With r2SCAN, we obtain for a tetragonal Zr4Ru(100) slab [I4/m] (film thickness 11.7 Å) a work function Φ of 3.58 eV. Calculations on a rhombohedral Cr2HfVN4(11-20) slab [R3m] (film thickness 7.6 Å) with PBEsol (remark: doubtful) yield a work function Φ of 3.78 eV. Calculations on a tetragonal CeOs2Si2(100) slab [I4/mmm] (film thickness 6.2 Å) with PBEsol+SOC yield a work function Φ of 4.30 eV. With SG4, we obtain for a (001) film of HfZrCuSi4 (about 7 Å thick (on the ordered crystal's own axes), with Au for the outermost Cu) a work function Φ of 4.37 eV. Calculations on a tetragonal Y3ScIr4(110) slab [P4/mmm] (film thickness 9.3 Å) with PBEsol yield a work function Φ of 3.80 eV. Calculations on an orthorhombic WPd4Au(110) slab [Pmmm] (film thickness 4.5 Å) with r2SCAN+D3(BJ)-ATM+SOC yield a work function Φ of 4.98 eV. Calculations on the (100) surface of Ti3Al [I4/mmm] (5.9 Å film) with HSE12s yield a work function Φ of 3.81 eV. Calculations on a tetragonal Cu5Al2Si(100) slab [I4/mmm] (film thickness 3.8 Å) with r2SCAN+D4 yield a work function Φ of 4.52 eV. Calculations on a (110) thin film of Hf2MnRh (thickness ≈ 9 Å, Cu substituted for the outermost Mn) with r2SCAN yield a work function Φ of 4.08 eV. With r2SCAN, we obtain for the (010) surface of ScNiP [Pnma] (5.6 Å film) a work function Φ of 3.98 eV. Calculations on a tetragonal SrMg2PtGa(100) slab [I4mm] (film thickness 4.4 Å) with r2SCAN yield a work function Φ of 2.77 eV. Calculations on a trigonal MnCu3Al6(11-20) slab [P3m1] (film thickness 8.2 Å) with PBEsol yield a work function Φ of 4.58 eV. With r2SCAN, we obtain for the (100) surface of AgIn8 [I4/mmm] (9.8 Å film) a work function Φ of 3.96 eV. With r2SCAN, we obtain for the (010) surface of Ca2AuGe2 [C2/m] (4.4 Å film) a work function Φ of 2.99 eV. Calculations on the (001) surface of TiTaSb [I4/mmm] (7.1 Å film) with PBEsol yield a work function Φ of 3.57 eV. Calculations on a monoclinic CaSc2Zn9(100) slab [C2/m] (film thickness 12.8 Å) with SG4 yield a work function Φ of 3.78 eV.